Formula & Space group & System & Functional & Result \\
\hline
copper(I) tetracyanoborate & P$\bar{4}$3m & - & r2SCAN & lowest zone-centre optic mode frequency (negative when imaginary) 81.25 cm^-1 \\
CoPtNiSi3 & #160 & - & HSE06 & lowest zone-centre optic mode frequency (negative when imaginary) 102.6 cm^-1 \\
Al$_7$AgLa$_2$ & P$\bar{4}$m2 & - & PET-MAD-S 1.6 (machine-learned potential) & lowest zone-centre optic mode frequency (negative when imaginary) 56.39 cm^-1 \\
HgCdSTe & Pmm2 & ε$_{biax}$ = +1.6% in the (001) plane, all other strains zero & r2SCAN & lowest zone-centre optic mode frequency (negative when imaginary) 10.80 cm^-1 \\
Au$_2$Ti$_3$Ta & Amm2 & - & PBEsol & lowest zone-centre optic mode frequency (negative when imaginary) 63.78 cm^-1 \\
Lu2IrNi3 & R-3m & - & PET-OMat-S (machine-learned potential) & lowest zone-centre optic mode frequency (negative when imaginary) 81.37 cm^-1 \\
1T-zirconium ditelluride & - & uniaxially strained by +3% along [11$\bar{2}$0] & LDA & lowest zone-centre optic mode frequency (negative when imaginary) 103.6 cm^-1 \\
C54 TiSi2 & Fddd & - & LDA & lowest zone-centre optic mode frequency (negative when imaginary) 186.9 cm^-1 \\
Zn$_3$LiZr$_4$ & P4/mmm & - & PET-OMat-S (machine-learned potential) & lowest zone-centre optic mode frequency (negative when imaginary) 67.67 cm^-1 \\
NbHf$_2$Se$_2$Te$_4$ & P3m1 & - & rVV10 & lowest zone-centre optic mode frequency (negative when imaginary) 18.46 cm^-1 \\
MgNi2Al & P4/mmm & +0.75% uniaxial strain along [110] & HSE12s & lowest zone-centre optic mode frequency (negative when imaginary) 159.7 cm^-1 \\
AlNiCoNb & F$\bar{4}$3m & at 1.5 GPa & r2SCAN & lowest zone-centre optic mode frequency (negative when imaginary) 180.7 cm^-1 \\
Na2InNbO4 & I-42m & - & r2SCAN+D3(BJ) & lowest zone-centre optic mode frequency (negative when imaginary) -131.5 cm^-1; ε$_∞$ (isotropic average) 4.110; static refractive index n(0) averaged over directions 2.027; Δn (n$_e$ − n$_o$) -0.038 \\
ZnCuAgSiTe$_4$ & I$\bar{4}$ & - & PET-OMAD-S (machine-learned potential) & lowest zone-centre optic mode frequency (negative when imaginary) 44.29 cm^-1 \\
PtCd5 & P-62m & - & PET-OMat-S (machine-learned potential) & lowest zone-centre optic mode frequency (negative when imaginary) 58.61 cm^-1 \\
SnGeO$_2$ & P4mm & - & LDA & lowest zone-centre optic mode frequency (negative when imaginary) 96.22 cm^-1 \\
bismuthinite (bismuth(III) sulfide) & Pnma & uniaxially strained by -1.6% along [001] & r2SCAN+D3(BJ) & lowest zone-centre optic mode frequency (negative when imaginary) 18.08 cm^-1 \\
Ga$_2$Cu$_2$GeO$_6$ & C2/m & at 9 GPa & r2SCAN & lowest zone-centre optic mode frequency (negative when imaginary) 84.64 cm^-1 \\
Mg$_2$SiGeP$_4$ & I$\bar{4}$ & - & AM05 & lowest zone-centre optic mode frequency (negative when imaginary) 108.6 cm^-1 \\
Pt$_2$Mo & Immm & - & HISS & lowest zone-centre optic mode frequency (negative when imaginary) 116.3 cm^-1 \\
AlCu$_2$Ti & Fm$\bar{3}$m & - & PET-OMat-S (machine-learned potential) & lowest zone-centre optic mode frequency (negative when imaginary) 140.7 cm^-1 \\
Al7PAs4Sb2 & R3m & - & r2SCAN & lowest zone-centre optic mode frequency (negative when imaginary) 36.89 cm^-1; lattice thermal conductivity at 300 K, averaged over x, y and z 35.80 W/m·K; 300 K lattice thermal conductivity (LTC) transverse to the c axis 43.16 W/m·K; isotopically pure lattice thermal conductivity κ$_{pure}$ at 300 K, averaged over x, y and z 36.19 W/m·K \\
Mg2CdZnTe4 & P-4m2 & +3% biaxial strain in the (110) plane & LDA+U & lowest zone-centre optic mode frequency (negative when imaginary) 32.12 cm^-1 \\
2H-tin(IV) sulfide & P$\bar{3}$m1 & +1.6% (10$\bar{1}$0) biaxial strain & CHGNet 0.3.0+D3(BJ) (machine-learned potential) & lowest zone-centre optic mode frequency (negative when imaginary) 134.0 cm^-1 \\
L12 MnPt3 & Pm-3m & -1.6% biaxial strain in the (110) plane & PET-OMat-S (machine-learned potential) & lowest zone-centre optic mode frequency (negative when imaginary) 110.6 cm^-1 \\
Mo2IrSi3 & P4/mmm & - & PBEsol & lowest zone-centre optic mode frequency (negative when imaginary) 57.93 cm^-1 \\
BiSr$_2$LiO & P4/mmm & - & PBEsol+D3(BJ) & lowest zone-centre optic mode frequency (negative when imaginary) 60.49 cm^-1 \\
Ba$_2$As & I4/mmm & +3% (100) biaxial strain & PBEsol & lowest zone-centre optic mode frequency (negative when imaginary) -31.73 cm^-1 \\
BaSrNBr & R$\bar{3}$m & - & PBEsol & lowest zone-centre optic mode frequency (negative when imaginary) 35.12 cm^-1; ε$_∞$ (isotropic average) 5.441; static refractive index n(0) averaged over directions 2.333 \\
Ga$_3$AgAs$_2$Se$_2$ & P$\bar{4}$m2 & - & PBEsol & lowest zone-centre optic mode frequency (negative when imaginary) 34.40 cm^-1 \\
Pd$_2$S$_2$IBr$_3$ & Pm & - & r2SCAN+rVV10 & lowest zone-centre optic mode frequency (negative when imaginary) -98.28 cm^-1 \\
In$_2$ZnSeS$_3$ & Cm & - & PBEsol & lowest zone-centre optic mode frequency (negative when imaginary) 71.26 cm^-1 \\